DFT results

Compound; Symmetry; Case; Method; Remark; Result; experiment
pseudobrookite-type ferrous dititanate; -; (0 0 1) face, thickness t = 15.0 Å; r²SCAN+rVV10; -; IP 4.03 eV; -
rhombohedral Pt₂Ag₃; #166; (10-11) face, thickness t = 7.2 Å; r²SCAN; -; density of states within about 0.2 eV of the Fermi energy 0.477 states/eV per atom; -
monoclinic trisilver tetroxide (Ag₃O₄); #14; (0 1 0) face, thickness t = 4.6 Å; r²SCAN; -; specific surface energy 1.14 J m-2; -
orthorhombic Al₆P₅As; #21; -; PET-OMat-S (machine-learned potential); -; bulk elastic modulus 80 GPa; -
rhombohedral RuAgF₆; #148; -; AM05; -; maximum atom-resolved spin moment 1.901 Bohr magnetons; -
monoclinic CsTiTeSe; #9; -; r²SCAN; doubtful; hole eff. mass (directional harmonic avg.) 4.251 m_0; -
orthorhombic In₂SnO₅; #63; lead incorporated on the indium sublattice (Pb_In), substituted fraction x = 1/8; LDA; -; "computed max. energy gap near E_F 0.748 eV; computed energy gap between occupied and unoccupied states 0.000 eV"; -
triclinic Sc₂Hf₂N₃; #2; neutral vacant hafnium site (Va_Hf), pure-element reservoirs, 28-atom supercell; BLYP; doubtful: it includes the strain energy of another functional's geometry; energy of formation 2.62 eV; -
tetragonal Be₁₂Nb; #139; neutral vacant beryllium site (Va_Be) (14-fold site), 52 atoms per supercell; BLYP; -; density of states within about 0.4 eV of the Fermi energy 0.224 states/eV per atom; -
tetragonal SrIrGe₃; #107; (1 0 0) face, thickness t = 6.7 Å; HSE; -; density of states within about 0.2 eV of the Fermi energy 0.448 states/eV per atom; -
rhombohedral scandium sesquitelluride (Sc₂Te₃); #148; (11-20) face, thickness t = 14.1 Å; HSE; -; computed E_g 1.23 eV; -
rhombohedral Pd₄GaAl₃; #146; neutral aluminum on the gallium site (Al_Ga), 32 atoms per supercell; r²SCAN+SOC; -; density of states within about 0.4 eV of the Fermi energy 0.261 states/eV per atom; -
hexagonal Rb₆HgS₄; #186; phosphorus incorporated on the sulfur sublattice (P_S) (8-fold site), substituted fraction x = 1/16; LDA; -; "total spin moment per cell 1 Bohr magnetons; maximum atom-resolved spin moment 0.735 Bohr magnetons"; -
L12 triiron aluminide; #221; -; LDA; -; computed E_g 0.00 eV; Fe3Al (Fm-3m): band gap = 0 eV (metallic, no gap)
NbCoGe; Pnma; (001) surface, 3.5 Å film; SevenNet-l3i5 (machine-learned potential); -; specific surface energy 1.93 J m-2; -
half-Heusler VRuSb; -; (1 1 0) face, thickness t = 12.7 Å; GGA-PBEsol; -; specific surface energy 1.90 J m-2; -
Zr4Co5RhNi6; Fmmm; -; GGA-PBEsol; -; "density of states within about 0.4 eV of the Fermi energy 0.886 states/eV per atom; spin polarization around the Fermi energy -45.31 %; maximum atom-resolved spin moment 0.917 Bohr magnetons; E_mix (ref. Zr₂Rh₃Ni₃ and Zr₂Co₃Ni₃, both Pmmm) 3.362 meV atom⁻¹"; -
orthorhombic CaPb₄S₅; #71; neutral vacant sulfur site (Va_S) (site 1 of 3), pure-element reservoirs, 30-atom supercell; GGA-PBEsol; -; energy of formation 2.70 eV; -
BaCaTe4; P4/nbm; Na substituting for Ca, 1 in 8; HSE; doubtful: it includes the strain energy of another functional's geometry; substitution energy E_sub 1.99 eV; -
tetragonal HfRhPtZn; #119; -; r²SCAN+SOC; -; density of states within about 0.4 eV of the Fermi energy 0.284 states/eV per atom; -
tetragonal CuGa₃As₂Se₂; #115; bismuth incorporated on the arsenic sublattice (Bi_As), substituted fraction x = 1/8; AM05; -; computed energy gap between occupied and unoccupied states 0.024 eV; -
monoclinic Ag₂HgGeO₂Te₂; #5; -; GGA-PBEsol; -; bulk elastic modulus 62 GPa; -
hexagonal Nb₂FeGa₃; #194; -; MVS; -; "density of states within about 0.4 eV of the Fermi energy 0.596 states/eV per atom; spin polarization around the Fermi energy -45.88 %; maximum atom-resolved spin moment 2.362 Bohr magnetons"; -
tetragonal Co₅GeSi₄; #83; (1 0 1) face, thickness t = 9.7 Å; BEEF-vdW; doubtful: it includes the strain energy of another functional's geometry; specific surface energy 1.37 J m-2; -
tetragonal CsCl₂; #139; neutral hydrogen at an interstitial site (Hᵢ), 30 atoms per supercell; GGA-PBEsol; -; "computed max. energy gap near E_F 2.521 eV; computed energy gap between occupied and unoccupied states 2.521 eV"; -
tetragonal PtAu; #123; -; r²SCAN+SOC; doubtful: it includes the strain energy of another functional's geometry; alloy formation energy referenced to the Fm-3m phases of platinum and gold 70.81 meV atom⁻¹; -
trigonal Ir₂Rh₇; #162; (11-20) face, thickness t = 7.0 Å; HSE; -; computed E_g 0.00 eV; -
tetragonal HfTi₃N₄; #139; carbon incorporated on the nitrogen sublattice (C_N) (next to 1 Hf and 5 Ti), substituted fraction x = 1/16; OFR2; -; density of states within about 0.4 eV of the Fermi energy 0.416 states/eV per atom; -
Li2ZnGeSe4; Pc; Pb substituting for Li (site 1 of 2), 1 in 8; r²SCAN; -; substitution energy E_sub 2.78 eV; -
rhombohedral CdB₂GeO₆; #148; indium incorporated on the boron sublattice (In_B), substituted fraction x = 1/8; GGA-PBEsol; -; "computed max. energy gap near E_F 2.666 eV; computed energy gap between occupied and unoccupied states 2.666 eV"; -
rhombohedral Li₂CaAg₂As₂; #166; neutral vacant silver site (Va_Ag), 28 atoms per supercell; HSE; -; density of states within about 0.4 eV of the Fermi energy 0.117 states/eV per atom; -
rhombohedral Ir₃Co; #166; -; r²SCAN; -; "density of states within about 0.2 eV of the Fermi energy 0.941 states/eV per atom; mean Fermi velocity ⟨v_F⟩ 5.161 10⁵ m/s; spin polarization around the Fermi energy -20.31 %; maximum atom-resolved spin moment 1.936 Bohr magnetons"; -